First-principles data

Si5C3Ge2 [I-4m2], +0.8% biaxial strain in the (001) plane by DFT-PBEsol (remark: without LO-TO splitting) -> highest Γ-point phonon frequency 714 cm⁻¹
GeS$_{2}$ [#43] by DFT (r2SCAN) (remark: without LO-TO splitting) -> highest Γ-point phonon frequency 433 cm⁻¹
Cd$_{5}$HgSe$_{4}$Te$_{2}$ [#156], +1.5% uniaxial strain along [11-20] by MACE-MPA-0+D3(BJ) (machine-learned potential) (remark: without LO-TO splitting) -> highest Γ-point phonon frequency 182 cm⁻¹
Ga$_{2}$AlBSb$_{4}$ [#156] by DFT-PBEsol (remark: without LO-TO splitting) -> highest Γ-point phonon frequency 517 cm⁻¹
CsScO$_{2}$ [#166] by DFT (r2SCAN) (remark: without LO-TO splitting) -> highest Γ-point phonon frequency 502 cm⁻¹
AuNO3 [R-3c] by SevenNet-l3i5 (machine-learned potential) (remark: without LO-TO splitting) -> highest Γ-point phonon frequency 1225 cm⁻¹
Rb2LiRhBr6 [P-3m1], +3% uniaxial strain along [11-20] by DFT-PBEsol (remark: without LO-TO splitting) -> highest Γ-point phonon frequency 290 cm⁻¹
ZrPd$_{2}$P$_{2}$ [#164] by hybrid DFT (HSE06) (remark: without LO-TO splitting) -> highest Γ-point phonon frequency 329 cm⁻¹
CoPS [Pmn21] by PET-OMat-S (machine-learned potential) (remark: without LO-TO splitting) -> highest Γ-point phonon frequency 446 cm⁻¹
BiNO$_{2}$F$_{6}$ [#65], at 3 GPa by HSE06+D3 (remark: without LO-TO splitting) -> highest Γ-point phonon frequency 2612 cm⁻¹
SnGe$_{9}$ [#119] by MACE-MPA-0 (machine-learned potential) (remark: without LO-TO splitting) -> highest Γ-point phonon frequency 265 cm⁻¹
AlIr2HfSr [I-4m2, #119] by PET-MAD-S 1.6 (machine-learned potential) (remark: without LO-TO splitting) -> highest Γ-point phonon frequency 294 cm⁻¹